Simulation summary

- SmIr<sub>2</sub>Ge<sub>2</sub> (space group P4/nmm): DFT-r2SCAN density 12.51 g/cm3, E<sub>hull</sub> (compound itself excluded from the hull) -51 meV per atom, density of states at the Fermi level 0.47 per eV per atom
- ZrCl<sub>4</sub> (space group Pca2<sub>1</sub>): r2SCAN+rVV10 density 2.85 g/cm3, E<sub>hull</sub> (compound itself excluded from the hull) -430 meV per atom, cohesive energy (E<sub>coh</sub>) 4.41 eV/atom [measured: ZrCl4 (P2/c): cohesive energy 4.28 eV per atom (heats of formation); ZrCl4 (phase not stated): density 2.8 g/cm³ (monoclinic)]
- K3Mn2OsH9 (space group P63/mmc): r2SCAN+rVV10 density 3.25 g/cm3, E<sub>hull</sub> (compound itself excluded from the hull) 54 meV per atom, cohesive energy (E<sub>coh</sub>) 2.85 eV/atom
- CuF2 (space group Pbca): r2SCAN+D4 density 5.20 g/cm3, E<sub>hull</sub> (compound itself excluded from the hull) 10 meV per atom [measured: CuF2 (P21/c): density 4.85 g/cm³]
- AgPb<sub>2</sub>Br<sub>5</sub> (space group C2/c): DFT-PBE density 6.20 g/cm3, E<sub>hull</sub> (compound itself excluded from the hull) 28 meV per atom, cohesive energy (E<sub>coh</sub>) 2.68 eV/atom
- AlSiTe (space group R-3m): r2SCAN+rVV10 density 3.73 g/cm3, E<sub>hull</sub> (compound itself excluded from the hull) 1 meV per atom, cohesive energy (E<sub>coh</sub>) 3.98 eV/atom
- Cu<sub>2</sub>MnS<sub>2</sub> (space group P-3m1): r2SCAN+rVV10 density 5.40 g/cm3, E<sub>hull</sub> (compound itself excluded from the hull) 50 meV per atom, cohesive energy (E<sub>coh</sub>) 4.10 eV/atom
- RbPF6 (space group C2/c): DFT-PBE density 2.83 g/cm3, E<sub>hull</sub> (compound itself excluded from the hull) -187 meV per atom, cohesive energy (E<sub>coh</sub>) 4.19 eV/atom
- pyroxene-type BiGaO<sub>3</sub>: r2SCAN+rVV10 density 7.92 g/cm3, E<sub>hull</sub> (compound itself excluded from the hull) 16 meV per atom, cohesive energy (E<sub>coh</sub>) 4.57 eV/atom
- Ga<sub>4</sub>B<sub>9</sub>N<sub>9</sub>S<sub>4</sub> (space group R-3m): r2SCAN+rVV10 density 3.00 g/cm3, E<sub>hull</sub> (compound itself excluded from the hull) 18 meV per atom, cohesive energy (E<sub>coh</sub>) 5.98 eV/atom
- TiGeSi (space group Fdd2): DFT-r2SCAN density 5.53 g/cm3, E<sub>hull</sub> (compound itself excluded from the hull) 97 meV per atom, cohesive energy (E<sub>coh</sub>) 4.84 eV/atom, density of states at the Fermi level 0.35 per eV per atom
- NiGaSi (space group I4/mmm): DFT-r2SCAN density 6.24 g/cm3, cohesive energy (E<sub>coh</sub>) 4.32 eV/atom, density of states at the Fermi level 0.235 per eV per atom
- MgMoO<sub>4</sub>·H<sub>2</sub>O (space group P-1): DFT-r2SCAN density 3.17 g/cm3, E<sub>hull</sub> (compound itself excluded from the hull) -11 meV per atom, cohesive energy (E<sub>coh</sub>) 4.93 eV/atom
- BaNi<sub>2</sub>(PO<sub>4</sub>)<sub>2</sub> (space group R-3): DFT-r2SCAN density 4.75 g/cm3, E<sub>hull</sub> (compound itself excluded from the hull) -44 meV per atom, cohesive energy (E<sub>coh</sub>) 5.49 eV/atom
- CsFeCuAs<sub>2</sub> (space group P4/nmm): DFT-r2SCAN density 5.50 g/cm3, E<sub>hull</sub> (compound itself excluded from the hull) 72 meV per atom, cohesive energy (E<sub>coh</sub>) 3.29 eV/atom, density of states at the Fermi level 0.52 per eV per atom
- LiIO<sub>3</sub> (space group P6<sub>3</sub>): DFT-r2SCAN density 4.52 g/cm3, E<sub>hull</sub> (compound itself excluded from the hull) -66 meV per atom, cohesive energy (E<sub>coh</sub>) 3.27 eV/atom [measured: density 4.49 g/cm³]